Simulation summary

Q: What does r2SCAN meta-GGA give for Fe$_{5}$Ga$_{3}$ (Cmmm)?
A: The volume is 12.7 Å³/atom.

Q: What does r2SCAN meta-GGA give for Cs3Ca2I2Br5 (I4/mmm)?
A: The shear modulus is 8 GPa and the Young's modulus is 20 GPa.